With DFT (PBE), we obtain for ScNb2VB4 in Amm2 a mean atomic volume of 11.2 A^3/atom.
With DFT (PBEsol), we obtain for monoclinic ordered Ta₀.₅Nb₀.₅As₀.₅P₀.₅ in Pc an enthalpy of formation of -0.85 eV atom⁻¹.
With PBE+D4, we obtain for a (100)-oriented surface of tetragonal BaAl₂Te₄ in I422 (8.5 Å film) an ionisation energy of 5.46 eV.
Calculations on the (100) surface of InGa2PSb2 in I-4m2 (8.5 Å film) with HSE06 hybrid DFT yield an ionisation energy of 4.81 eV.